| compound | symmetry | case | theory | remark | result |
|---|---|---|---|---|---|
| WSeTe | - | Bi substituting for W in a sheet, 1 in 12 | HSE06 hybrid DFT | doubtful | calculated widest gap near the Fermi level 0.640 eV; calculated gap between filled and empty levels 0.640 eV |
| (11-20)-oriented AlSc3N4 surface | R-3m, No. 166 | 6.3 Å thick layer | DFT (PBE) | - | mean distance to the nearest neighbour 2.007 Å; distance between the film's outermost nuclei 4.643 Å; shortest distance between two atoms 1.887 Å |